With r²SCAN+rVV10, we obtain for a (101) slab of La2NiSb (lanthanum nickel antimonide) [Pnma] a WF of 3.60 eV.

With DFT-PBE, we obtain for an alpha-thorium(210) slab a WF of 3.08 eV. In experiments on Th (Fm-3m), the work function is 3.35 eV (polycrystal, thermionic).